Crystal, Space group, System, Functional, Remark, Result
ZrSi2, Cmcm, "Pt migration by the vacancy mechanism, on Si's site, paired with a vacancy of Si, axes c < a < b, rich limits set by the pure elements or spontaneous vacancies, ignoring other compounds", PBEsol on r2SCAN geometries, the same calculation in r2SCAN missed its lab check; diffusion in real samples may be far faster, Q with thermal equilibrium vacancies (Zr-rich limit) 2.12 eV; Q with thermal equilibrium vacancies (Si-rich limit) 3.26 eV
hafnium diboride, P6/mmm, "Os diffusion via vacancies, at a Hf lattice site with a paired Hf vacancy, rich limits bounded by the pure elements or by spontaneously forming vacancies, no competing compounds included", r2SCAN meta-GGA, this method missed its lab check; may not be converged with the cell's size; an upper bound; diffusion in real samples may be far faster, Q with thermal equilibrium vacancies (Hf-rich limit) 9.36 eV; Q with thermal equilibrium vacancies (B-rich limit) 6.15 eV
dititanium nitride, P4₂/mnm, "Ca diffusion via vacancies, at a Ti lattice site with a paired Ti vacancy, rich limits bounded by the pure elements or by spontaneously forming vacancies, no competing compounds included", RPBE on r2SCAN geometries, the same calculation in r2SCAN missed its lab check; diffusion in real samples may be far faster, Q with thermal equilibrium vacancies (Ti-rich limit) 5.40 eV; Q with thermal equilibrium vacancies (N-rich limit) 3.62 eV
dinickel silicide, Pnma, "Ge diffusion via vacancies, Ni sublattice, paired with V_Ni, lattice parameters b < a < c, rich limits at the elemental references or the onset of spontaneous vacancy formation, other compounds not considered", r2SCAN meta-GGA, this method missed its lab check; diffusion in real samples may be far faster, Q with thermal equilibrium vacancies (Ni-rich limit) 2.00 eV; Q with thermal equilibrium vacancies (Si-rich limit) 1.21 eV
AlSc, Pm3̄m, "Y diffusion via vacancies, solute Y substituted for Al plus an Al vacancy as the starting pair, whose minimum-energy configuration has Y on the Sc site, rich conditions bounded by the pure elements or by vacancies forming spontaneously, ignoring competing phases", r2SCAN meta-GGA, "this method missed its lab check; the whole cell distorts, so it may depend on the cell's size; an upper bound; diffusion in real samples may be far faster", Q with thermal equilibrium vacancies (Sc-rich limit) 2.98 eV; Q with thermal equilibrium vacancies (Al-rich limit) 3.96 eV
titanium monosilicide, Pnma, "Zr diffusion via vacancies, on the Ti site, paired with a V_Ti, axes b < c < a, rich limits from the pure elements or spontaneous vacancy formation, competing phases ignored", optB86b-vdW on r2SCAN geometries, the same calculation in r2SCAN missed its lab check; diffusion in real samples may be far faster, Q with thermal equilibrium vacancies (Ti-rich limit) 6.62 eV; Q with thermal equilibrium vacancies (Si-rich limit) 5.07 eV
gold, Fm3̄m, "Al diffusion via vacancies, replacing gold, with a gold-site vacancy as its partner", r2SCAN meta-GGA, this method missed its lab check on differences between solutes, activation energy of diffusion with equilibrium vacancies 0.70 eV; activation energy of diffusion at a fixed vacancy concentration 0.27 eV
copper dialuminide, I4/mcm, "Nb diffusion via vacancies, at an Al lattice site with a paired Al vacancy, rich limits bounded by the pure elements or by spontaneously forming vacancies, no competing compounds included", r2SCAN meta-GGA, this method missed its lab check; diffusion in real samples may be far faster, Q with thermal equilibrium vacancies (Cu-rich limit) 1.89 eV; Q with thermal equilibrium vacancies (Al-rich limit) 2.13 eV
RuTi, Pm-3m, "Cr migration by the vacancy mechanism, on Ru's site, paired with a vacancy of Ru, rich limits set by the pure elements or spontaneous vacancies, ignoring other compounds", r2SCAN meta-GGA, this method missed its lab check; an upper bound; diffusion in real samples may be far faster, Q with thermal equilibrium vacancies (Ru-rich limit) 7.16 eV; Q with thermal equilibrium vacancies (Ti-rich limit) 5.47 eV
ZrN, Fm-3m, "Y migration by the vacancy mechanism, on Zr's site, paired with a vacancy of Zr, rich limits set by the pure elements or spontaneous vacancies, ignoring other compounds", optB86b-vdW on r2SCAN geometries, the same calculation in r2SCAN missed its lab check; diffusion in real samples may be far faster, Q with thermal equilibrium vacancies (Zr-rich limit) 7.23 eV; Q with thermal equilibrium vacancies (N-rich limit) 4.41 eV
niobium disilicide, P6₂22, "Fe diffusion via vacancies, at a Nb lattice site with a paired Nb vacancy, rich limits bounded by the pure elements or by spontaneously forming vacancies, no competing compounds included", r2SCAN meta-GGA, this method missed its lab check; an upper bound; diffusion in real samples may be far faster, Q with thermal equilibrium vacancies (Nb-rich limit) 8.51 eV; Q with thermal equilibrium vacancies (Si-rich limit) 6.90 eV
tungsten carbide, P6̄m2, "Sc diffusion via vacancies, at a W lattice site with a paired W vacancy, rich limits bounded by the pure elements or by spontaneously forming vacancies, no competing compounds included", optB86b-vdW on r2SCAN geometries, the same calculation in r2SCAN missed its lab check; may not be converged with the cell's size; diffusion in real samples may be far faster, Q with thermal equilibrium vacancies (W-rich limit) 9.74 eV; Q with thermal equilibrium vacancies (C-rich limit) 9.25 eV
rhodium aluminide, Pm3̄m, "Ta diffusion via vacancies, at a Rh lattice site with a paired Rh vacancy, rich limits bounded by the pure elements or by spontaneously forming vacancies, no competing compounds included", PBEsol on r2SCAN geometries, the same calculation in r2SCAN missed its lab check; an upper bound; diffusion in real samples may be far faster, Q with thermal equilibrium vacancies (Rh-rich limit) 5.39 eV; Q with thermal equilibrium vacancies (Al-rich limit) 3.46 eV